Simulation summary

- (101) surface of α-cristobalite SiO<sub>2</sub> with 4.9 Q³ silanols/nm², band of the skeletal bend at C bonded to O and Ru (mixed with the skeletal bend at Ru bonded to seven C and O; the 3rd highest in wavenumber of 3 such; one mode per cell) at the reacting site before the step O-Ru(C5H5)(CO)2* + H2O → O-Ru(OH)(CO)2* + CpH (earlier: RuCpEt(CO)2 binds at O-H and loses Et as C2H6), slab model with a cell area of 1.6 nm²: DFT (PBEsol) (remark: such values missed their lab check in r2SCAN+rVV10) harmonic wavenumber 447 cm-1